DFT-LDA predicts that a neutral H interstitial in zinc-blende GaP [F-43m] (32-atom cell) (remark: doubtful: the moment doesn't fit the electron count, so bands are partly filled on this k-mesh) has a net spin moment of the cell of 0.537 μB and a largest spin moment on one atom of 0.156 μB.

PBEsol+D3 predicts that Al substituting for C in SiCO4 [P21] (1 in 4) has a net spin moment of the cell of 1 μB and a largest spin moment on one atom of 0.184 μB.

GGA-PBE gives the neutral scandium vacancy (V_{Sc}) (site 1 of 2) in rhombohedral Sc2Y2AlN5 [#160] (supercell size: 30 atoms) (remark: doubtful: the moment doesn't fit the electron count, so bands are partly filled on this k-mesh) a net spin moment of the cell of 1.897 μB and a largest spin moment on one atom of 0.237 μB.

PBE+D3(BJ) predicts that a nitrogen substitutional on oxygen (N_{O}) (site 4 of 5) in monoclinic silicon dioxide (SiO2) [#5] (1 of 16 replaced) has a net spin moment of the cell of 1 μB and a largest spin moment on one atom of 0.513 μB.

RPBE predicts that an arsenic substitutional on sulfur (As_{S}) (next to 3 Cd and 1 Zn) in trigonal Cd2ZnS2Se [#156] (25% As substitution) (remark: doubtful) has a net spin moment of the cell of 0.184 μB and a largest spin moment on one atom of 0.146 μB.

PBE+D3 gives an aluminum substitutional on silicon (Al_{Si}) in trigonal SiSSe [#156] (1 of 9 replaced) (remark: doubtful: the moment doesn't fit the electron count, so bands are partly filled on this k-mesh) a net spin moment of the cell of 0.776 μB and a largest spin moment on one atom of 0.116 μB.

GGA-PBEsol gives the neutral potassium vacancy (V_{K}) (site 2 of 2) in monoclinic K4NaCl5 [#12] (supercell size: 30 atoms) a net spin moment of the cell of 0.996 μB and a largest spin moment on one atom of 0.117 μB.

PBE+D3(BJ) gives N substituting for O (site 2 of 6) in MgCdZn6O8 [Cm] (1 in 16) a net spin moment of the cell of 1 μB and a largest spin moment on one atom of 0.546 μB.